compound  case  method  remark  result
Mo(110), with half a layer of O in threefold hollows (2×1)  C atom (in C2H5; bonded to 3 H and C) of reacted ZnEt2 (split into C2H5Zn (on Mo) and C2H5 (on Mo)), coverage 0.89 per nm²  r²SCAN ΔSCF on r²SCAN+rVV10 geometries  its lab check passed, but had no case like this; other products may be lower  Fermi-referenced C 1s XPS binding energy calibrated to a single measured peak 284.09 eV
α-cristobalite SiO<sub>2</sub>(101) with OSiMe3 and OH coverages of 2.4 and 2.4 nm⁻²  C atom (in a molecule with no bond to the surface; bonded to 2 O and C) of intact adsorbed acetic acid, adsorbed at an areal density of 0.61/nm²  r²SCAN ΔSCF on r²SCAN+rVV10 geometries  its lab check passed, but had no case like this; one of several forms of this termination; at best metastable, as a reacted form is lower; less sure, as electrons probably drifted into a level that the hole pulls down  C 1s binding energy (referenced to the vacuum level of the adsorbate-free surface, calibrated to one measured line) 294.22 eV
bare monoclinic-phase HfO<sub>2</sub> (001) substrate  C atom (in C2H6Al; bonded to 3 H and Al) of reacted AlMe3 (split into C2H6Al (on Hf and O) and CH3 (on Hf)), adsorbed at an areal density of 0.95/nm²  HSE06 ΔSCF on r²SCAN+rVV10 geometries  its lab check passed, but had no case like this; the surface is metastable, as it has a lower form; other products may be lower  C 1s binding energy (referenced to the vacuum level of the adsorbate-free surface, calibrated to one measured line) 288.98 eV
bare Ru(0001) slab  C atom (in C8H10O2Ru; bonded to 3 C and Ru; one of 2 alike) of the adsorbed product of the step Ru(dmbd)(CO)3 → Ru(dmbd)(CO)2* + CO* (dmbd = 2,3-dimethylbutadiene), adsorbed at an areal density of 0.99/nm²  r²SCAN ΔSCF on r²SCAN+rVV10 geometries  its lab check passed, but had no case like this; the product may have lower forms; a charge-transfer final state, so the main line may lie higher  Fermi-referenced C 1s XPS binding energy calibrated to a single measured peak 284.59 eV
(0001)-oriented α-Al<sub>2</sub>O<sub>3</sub> with its surface hydroxylated to 15.3 bridging OH per nm²  C atom (bonded to 3 H and Al) of intact adsorbed AlMe, adsorbed at an areal density of 0.73/nm²  HSE06 ΔSCF on r²SCAN+rVV10 geometries  its lab check passed, but had no case like this; at best metastable, as a reacted form is lower; a bond of the surface opens  C 1s binding energy (referenced to the vacuum level of the adsorbate-free surface, calibrated to one measured line) 286.68 eV
Si(100)-p(2×2) (clean, buckled dimers)  C atom (bonded to O and W; C-O 1.14 Å, C-W 2.10 Å; one of 2 alike) of intact adsorbed W(CO)6, adsorbed at an areal density of 0.85/nm²  PBEsol ΔSCF on r²SCAN+rVV10 geometries  its lab check passed, but had no case like this; at best metastable, as a reacted form is lower; less sure, as electrons probably drifted into a level that the hole pulls down  C 1s binding energy (referenced to the vacuum level of the adsorbate-free surface, calibrated to one measured line) 292.28 eV
bare Al(111) slab  C atom (bonded to O, and to Al of the surface) of intact adsorbed CO, adsorbed at an areal density of 0.91/nm²  RPBE ΔSCF on r²SCAN+rVV10 geometries  its lab check passed, but had no case like this  Fermi-referenced C 1s XPS binding energy calibrated to a single measured peak 285.62 eV
TiN(111) slab capped by a complete O plane in place of the next N plane, with one O–H bond per three capping O atoms  C atom (bonded to H and 2 C) of intact adsorbed hexafluoroacetylacetone (enol), adsorbed at an areal density of 1.08/nm²  PBEsol ΔSCF on r²SCAN+rVV10 geometries  its lab check passed, but had no case like this; an idealized termination; a bond of the surface opens  Fermi-referenced C 1s XPS binding energy calibrated to a single measured peak 284.76 eV